wurtzite AlN [P63mc], As on N's site, charge +3, spin 1/2, about C1 symmetry, nucleus: Al with 4 N at 1.86 to 1.91 Å, 4.96 Å from the atom with the most spin by PBEsol on HSE06 geometries -> quadrupole coupling eQVzz/h of ²⁷Al -4.00 MHz, net spin on the atom (in its Voronoi cell) 0.008 electrons
sapphire (aluminium oxide), complex formed by C incorporated on the Al sublattice and a vacant Al site, charge +3, spin 5/2, about C1 symmetry, nucleus: Al with 6 O at 1.83 to 2.00 Å, 1.98 Å from the atom with the most spin by PBEsol on HSE06 geometries -> quadrupole coupling eQVzz/h of ²⁷Al 4.96 MHz, net spin on the atom (in its Voronoi cell) -0.012 electrons
IGZO (InGaZnO₄) [P2/m], complex formed by Al incorporated on the Ga sublattice and interstitial O, Ga and Zn ordered in rows, charge +1, spin 1/2, about Cs symmetry, nucleus: Al with 5 O at 1.81 to 1.95 Å, part of the defect, 1.95 Å from the atom with the most spin by r2SCAN on HSE06 geometries -> quadrupole coupling eQVzz/h of ²⁷Al 1.45 MHz, net spin on the atom (in its Voronoi cell) -0.002 electrons